DFT results

crystal & symmetry & system & observed & theory & result \\
\hline
Nb$_6$BiSb & Pm-3, #200 & - & - & r2SCAN & magnetic moment per atom 0.00 μB/atom \\
Mo$_2$Mn$_4$Zn$_3$Ga$_2$Al$_2$B$_2$ & Cmmm, #65 & - & - & r2SCAN & elastic shear modulus 79 GPa; Young modulus 193 GPa \\
BiGaO$_3$ & R-3, #148 & - & - & DD-r2SCANH with spin-orbit coupling & calculated E$_{gap}$ 5.09 eV \\
IrTaNbO$_7$ & Cm, #8 & - & - & r2SCAN+rVV10 & magnetic moment per atom 0.01 μB/atom \\
Cr$_3$Co$_7$Ga$_6$ & P-4m2, #115 & double counting: fixed, kelvin: 600 & - & PBEsol+DMFT at 600 K with a fixed double counting, paramagnetic & DMFT-calculated electronic gap of the paramagnet 0.0 eV; DMFT mass enhancement 1/Z 2.30; γ per formula unit (DMFT) 132.6 mJ/(mol K²); long-time μ$_{loc}$ (DMFT) 1.70 μ_B; equal-time local moment from DMFT 2.57 μ_B \\
LaCu$_2$Au$_4$ & Pc, #7 & - & - & r2SCAN & magnetic moment per atom 0.00 μB/atom \\
AlMo$_4$N$_5$ & P2$_1$2$_1$2, #18 & - & - & r2SCAN & magnetic moment per atom 0.00 μB/atom \\
Mo$_3$B(010) slab & Cmcm, #63 & - & - & r2SCAN & specific surface energy 2.92 J m-2 \\
Ba3As2 & P-3m1 & no spin & Ba3As2 (phase not stated): density = 4.1 g/cm³ (288 K) & r2SCAN & mass density 4.88 g/cm^3; cohesive energy 3.69 eV/atom \\
Ti2CrGa5 & P4/mmm & (001) surface & - & r2SCAN & specific surface energy 1.45 J m-2 \\
Be2SiC2 & P-4m2 & - & - & r2SCAN+rVV10 & E$_{form}$ -0.07 eV/atom \\
phosphorus monoxide & P-3m1, #164 & - & - & r2SCAN+rVV10 & magnetic moment per atom 0.00 μB/atom \\